Calculated properties

With HSE06, we obtain for La on Hf's site next to Mg on Hf's site in monoclinic HfO2 in P21/c (remark: the host may rearrange around La_Hf–Mg_Hf(+2); shallow levels aren't counted) a highest stable charge of 2 e.
Calculations on a complex of beryllium incorporated on the boron sublattice and beryllium incorporated on the boron sublattice in hexagonal boron nitride with HSE06 (remark: shallow levels aren't counted) yield a highest stable charge of 1 e and a lowest stable charge of -2 e.
With HSE06, we obtain for a complex of gallium incorporated on the aluminum sublattice and titanium incorporated on the aluminum sublattice in alpha-aluminium oxide in R-3c, #167 (remark: shallow levels aren't counted) a highest stable charge of 1 e and a lowest stable charge of -3 e.
Calculations on a complex of magnesium incorporated on the zirconium sublattice and titanium incorporated on the zirconium sublattice in monoclinic zirconium oxide with HSE06 (remark: the host may rearrange around Mg_Zr–Ti_Zr(+2); shallow levels aren't counted) yield a highest stable charge of 2 e.